Simulation summary

| compound | system | method | remark | result |
|---|---|---|---|---|
| gas-phase reaction Al(CH3)3 + Si(OH)(NH2)3 → Al(OSi(NH2)3)(CH3)2 + CH4 | second reactant: a molecular model of a silanol on nitride; surface modeled: silicon nitride | ωB97M-V//ωB97X-D3(BJ) | not checked against measurements | activation enthalpy at 298 K (from separated reactants, singlet path) -32.2 kJ/mol |
| the gas-phase reaction H2O + Si(NH2)4 → NH3 + Si(OH)(NH2)3 | second reactant: a molecular model of an amino group; surface modeled: silicon nitride | PBE0-D3(BJ)//ωB97X-D3(BJ) | not checked against measurements | activation enthalpy at 298 K (from separated reactants, singlet path) 64.7 kJ/mol |
| gas-phase reaction Rh(acac)(chd) + H2 → RhH(chd) + Hacac | acac: acetylacetonato, chd: 1,3-cyclohexadiene | CCSD(T)//PBE0-D3(BJ) | not checked against measurements; the saddle lies below the separated products; oxidative addition wasn't searched | activation enthalpy at 298 K (one step, from separated reactants) 112.5 kJ/mol |
| gas-phase reaction Bi(OiPr)3 + NH3 → Bi(NH2)(OiPr)2 + iPrOH | - | r²SCAN-D4//PBE0-D3(BJ) | not checked against measurements; the saddle lies below the separated products; the barrier from the reactants' complex may be much higher | activation enthalpy at 298 K (one step, from separated reactants) 32.2 kJ/mol |
| gas-phase reaction SnH3(nPr) → SnH2 + C3H8 | - | r²SCAN-D4//PBE0-D3(BJ) | not checked against measurements | activation enthalpy at 298 K (one step) 200.7 kJ/mol |
| addition channel of the gas-phase WO2Cl2 + SiH4 reaction leading to W(SiH3O)(OH)Cl2 | - | r²SCAN-D4//ωB97X-D3(BJ) | not checked against measurements; strong spin-orbit coupling is left out | activation enthalpy at 298 K (from separated reactants, singlet path) 188.3 kJ/mol |
| gas-phase reaction Rh(allyl)(CO)2 + NH3 → Rh(NH2)(CO)2 + propene | - | PBE0-D3(BJ) | not checked against measurements; the saddle lies below the separated products; the barrier from the reactants' complex may be much higher | activation enthalpy at 298 K (one step, from separated reactants) 64.9 kJ/mol; activation entropy at 298 K and 1 bar (one step, from separated reactants) -149 J/(mol K) |
| the gas-phase reaction Al(CH3CH(CH2)CH3)F2 → Al(CH3)F2 + CH3CHCH2 | - | r²SCAN-D4//PBE0-D3(BJ) | the same calculation in ωB97M-V missed its lab check on main-group barriers | activation enthalpy at 298 K (one step) 129.0 kJ/mol |
| gas-phase reaction Cu(Me-amd)2 + H2O → Cu(OH)(Me-amd) + HMe-amd | Me-amd: N,N'-dimethylacetamidinato | ωB97M-V//PBE0-D3(BJ) | not checked against measurements; the saddle lies below the separated products; the reactants first form a complex; the barrier from the reactants' complex may be much higher | activation enthalpy at 298 K (one step, from separated reactants) -5.0 kJ/mol; Gibbs energy of activation at 298 K and 1 bar (one step, from separated reactants) 43 kJ/mol; Gibbs energy of activation at 500 K and 1 bar (one step, from separated reactants) 75 kJ/mol; Gibbs energy of activation at 700 K and 1 bar (one step, from separated reactants) 107 kJ/mol |
| gas-phase reaction Mo(NtBu)2(OtBu)2 → Mo(NtBu)2(OH)(OtBu) + Me2C=CH2 | - | ωB97M-V | not checked against measurements | activation enthalpy at 298 K (one step) 228.5 kJ/mol; Gibbs energy of activation at 298 K and 1 bar (one step) 223 kJ/mol; Gibbs energy of activation at 500 K and 1 bar (one step) 219 kJ/mol; Gibbs energy of activation at 700 K and 1 bar (one step) 216 kJ/mol; activation entropy at 298 K and 1 bar (one step) 19 J/(mol K) |
| gas-phase conversion of MoCl5 to Mo(OOH)Cl4 via protonolysis by H2O2 with release of HCl | - | ωB97M-V//ωB97X-D3(BJ) | this method missed its lab check on activation energies | activation enthalpy at 298 K (from separated reactants, doublet path) 18.5 kJ/mol |
| gas-phase oxidative addition Ru(tmm)(CO)2 + CH3CH2I → Ru(C2H5)(tmm)I(CO)2 | tmm: trimethylenemethane | r²SCAN-D4//ωB97X-D3(BJ) | the same calculation in ωB97M-V missed its lab check on activation energies; backside and radical paths weren't searched | activation enthalpy at 298 K (from separated reactants, singlet path) 42.4 kJ/mol |